## KRe4O8F13 (space group C2)
r2SCAN+rVV10 results
fluorine 2p occupation number per atom: 5.5
normalized first moment of the occupied F 2p projected density of states about the VBM: -2.77 eV

## ZnCo(HPO₃)₂·5H₂O (space group P1̄)
r2SCAN+U results
phosphorus 3p occupation number per atom: 1.5
normalized first moment of the occupied P 3p projected density of states about the VBM: -6.16 eV
oxygen 2p occupation number per atom: 5.1
normalized first moment of the occupied O 2p projected density of states about the VBM: -4.11 eV

## YMg4Ir (space group Pmma)
r2SCAN meta-GGA results
yttrium 4d occupation number per atom: 2.5
normalized first moment of the occupied Y 4d projected density of states about EF: -1.54 eV
iridium 5d occupation number per atom: 8.7
normalized first moment of the occupied Ir 5d projected density of states about EF: -2.46 eV

## Y₂FePt₄Ge₃ (space group P4̄m2)
r2SCAN meta-GGA results
yttrium 4d occupation number per atom: 2.0
normalized first moment of the occupied Y 4d projected density of states about EF: -2.72 eV
iron 3d occupation number per atom: 6.6
normalized first moment of the occupied Fe 3d projected density of states about EF: -3.24 eV
platinum 5d occupation number per atom: 9.0
normalized first moment of the occupied Pt 5d projected density of states about EF: -4.11 eV

## HfZr₂Pd₂ (space group P4/mbm)
r2SCAN meta-GGA results
hafnium 5d occupation number per atom: 2.9
normalized first moment of the occupied Hf 5d projected density of states about EF: -1.59 eV
zirconium 4d occupation number per atom: 3.0
normalized first moment of the occupied Zr 4d projected density of states about EF: -2.13 eV
palladium 4d occupation number per atom: 9.1
normalized first moment of the occupied Pd 4d projected density of states about EF: -3.99 eV

## Ta₄NiAl (space group P4/mcc)
r2SCAN meta-GGA results
tantalum 5d occupation number per atom: 4.0
normalized first moment of the occupied Ta 5d projected density of states about EF: -2.08 eV
nickel 3d occupation number per atom: 8.7
normalized first moment of the occupied Ni 3d projected density of states about EF: -2.98 eV
aluminum 3p occupation number per atom: 2.5
normalized first moment of the occupied Al 3p projected density of states about EF: -3.09 eV

## Sc₅CoPt₄ (space group P4/mmm)
r2SCAN meta-GGA results
scandium 3d occupation number per atom: 1.8
normalized first moment of the occupied Sc 3d projected density of states about EF: -2.81 eV
cobalt 3d occupation number per atom: 7.8
normalized first moment of the occupied Co 3d projected density of states about EF: -2.07 eV
platinum 5d occupation number per atom: 9.0
normalized first moment of the occupied Pt 5d projected density of states about EF: -3.89 eV

## C₅H₈Cl₃MnNO (space group P2₁/c)
r2SCAN+rVV10 results
nitrogen 2p occupation number per atom: 2.8
normalized first moment of the occupied N 2p projected density of states about the VBM: -7.33 eV
hydrogen 1s occupation number per atom: 0.5
normalized first moment of the occupied H 1s projected density of states about the VBM: -7.23 eV
manganese 3d occupation number per atom: 5.2
normalized first moment of the occupied Mn 3d projected density of states about the VBM: -1.95 eV

## MnGa₂AsO₈ (space group Cmmm)
r2SCAN+U results
arsenic 4s occupation number per atom: 0.7
normalized first moment of the occupied As 4s projected density of states about EF: -9.48 eV
arsenic 4p occupation number per atom: 1.1
normalized first moment of the occupied As 4p projected density of states about EF: -5.55 eV
oxygen 2p occupation number per atom: 4.9
normalized first moment of the occupied O 2p projected density of states about EF: -2.66 eV

## Y2MnGa6 (space group Fm-3m)
r2SCAN meta-GGA results
gallium 4p occupation number per atom: 2.2
normalized first moment of the occupied Ga 4p projected density of states about EF: -3.36 eV

## HoNiSn₂ (space group Pnma)
r2SCAN meta-GGA results
tin 5p occupation number per atom: 2.8
normalized first moment of the occupied Sn 5p projected density of states about EF: -2.97 eV

## Ta₂WCr (space group P4/mmm)
r2SCAN meta-GGA results
tantalum 5d occupation number per atom: 4.0
normalized first moment of the occupied Ta 5d projected density of states about EF: -2.16 eV
tungsten 5d occupation number per atom: 5.0
normalized first moment of the occupied W 5d projected density of states about EF: -2.15 eV
chromium 3d occupation number per atom: 5.2
normalized first moment of the occupied Cr 3d projected density of states about EF: -1.46 eV

## Ba₂Pd₄AgSb₃ (space group P4̄m2)
r2SCAN meta-GGA results
antimony 5s occupation number per atom: 1.7
normalized first moment of the occupied Sb 5s projected density of states about EF: -9.57 eV
antimony 5p occupation number per atom: 3.8
normalized first moment of the occupied Sb 5p projected density of states about EF: -2.94 eV

## neptunium(IV) fluoride (space group C2/c)
r2SCAN+U results
neptunium 6d occupation number per atom: 1.1
normalized first moment of the occupied Np 6d projected density of states about the VBM: -4.43 eV
neptunium 5f occupation number per atom: 3.5
normalized first moment of the occupied Np 5f projected density of states about the VBM: -0.80 eV
fluorine 2p occupation number per atom: 5.4
normalized first moment of the occupied F 2p projected density of states about the VBM: -3.33 eV

## Ca₂BN₂Br (space group R3̄m)
r2SCAN meta-GGA results
boron 2p occupation number per atom: 1.5
normalized first moment of the occupied B 2p projected density of states about the VBM: -2.50 eV
nitrogen 2p occupation number per atom: 4.5
normalized first moment of the occupied N 2p projected density of states about the VBM: -1.76 eV
bromine 4p occupation number per atom: 5.7
normalized first moment of the occupied Br 4p projected density of states about the VBM: -3.05 eV

## Ag6InGa12 (space group R-3m)
r2SCAN meta-GGA results
gallium 4s occupation number per atom: 1.2
normalized first moment of the occupied Ga 4s projected density of states about EF: -6.10 eV
gallium 4p occupation number per atom: 2.1
normalized first moment of the occupied Ga 4p projected density of states about EF: -3.75 eV